Formula & Symmetry & Method & Bulk modulus B$_{0}$ [GPa] & lab value \\
\hline
In$_{2}$SeTe$_{2}$ & Cc, No. 9 & r2SCAN+rVV10 & 25 & - \\
MnFe2Ge3 & Cmmm & r2SCAN & 106 & - \\
DyCr6Ge6 & Amm2 & r2SCAN & 84 & - \\
Y5W2O12 & C2/m & r2SCAN & 173 & - \\
Ba$_{2}$Cu$_{2}$HfSe$_{5}$ & C2/m, No. 12 & r2SCAN+rVV10 & 54 & - \\
wakefieldite (yttrium orthovanadate) & - & r2SCAN & 139 & bulk modulus = 138 GPa \\
olivine-type Mg$_{2}$Se$_{4}$Si & - & r2SCAN+rVV10 & 51 & - \\
Y4RuCd & F-43m & r2SCAN & 61 & - \\
C$_{4}$TaTi$_{3}$ & Pm$\bar{3}$m, No. 221 & r2SCAN & 286 & - \\
Sm2Cu2Tl & Cmmm & r2SCAN & 68 & - \\
Zr4MoZn3 & P4/mmm & r2SCAN & 119 & - \\
DyNiSi & Pnma, No. 62 & r2SCAN & 118 & - \\
Ge$_{2}$NiZr & P4/nmm, No. 129 & PBEsol & 135 & - \\
Co2Ni5 & C2/c & r2SCAN+rVV10 & 230 & - \\
Ag$_{8}$Al$_{7}$IrO$_{16}$ & P$\bar{3}$m1, No. 164 & r2SCAN & 172 & - \\
O$_{4}$Rb$_{2}$Zn$_{3}$ & C2/c, No. 15 & r2SCAN & 64 & - \\
Hg$_{3}$Ti$_{5}$ & P4/mmm, No. 123 & r2SCAN & 116 & - \\
samarium arsenate & I4$_{1}$/amd, No. 141 & r2SCAN & 135 & - \\
Fe$_{3}$Ga$_{2}$Tc$_{4}$ & P$\bar{1}$, No. 2 & r2SCAN & 208 & - \\
Li$_{5}$Mn$_{6}$O$_{12}$ & P1, No. 1 & r2SCAN & 103 & - \\
AuGaMg$_{2}$ & P2$_{1}$/m, No. 11 & r2SCAN & 67 & - \\
HgTm & Pm$\bar{3}$m, No. 221 & r2SCAN & 80 & - \\
ZrCu2P2 & P-3m1 & PBEsol & 146 & - \\
DyGePd$_{5}$ & P4/mmm, No. 123 & r2SCAN & 150 & - \\
ReRh$_{2}$Ti$_{3}$ & P$\bar{3}$m1, No. 164 & r2SCAN & 215 & - \\
Au$_{6}$CdZn$_{3}$ & P2$_{1}$/m, No. 11 & r2SCAN & 128 & - \\
AgS$_{4}$Sc$_{6}$ & Cmcm, No. 63 & r2SCAN & 95 & - \\
barium germanate & P2$_{1}$2$_{1}$2$_{1}$, No. 19 & r2SCAN+rVV10 & 59 & - \\
La2Pt6Al & R-3m & r2SCAN & 166 & - \\
Hf$_{5}$MoSi$_{4}$ & P4/m, No. 83 & r2SCAN & 165 & - \\
AlLa$_{3}$O$_{6}$ & Cmc2$_{1}$, No. 36 & r2SCAN & 125 & - \\
HfO$_{3}$Zn & R$\bar{3}$c, No. 167 & r2SCAN & 204 & - \\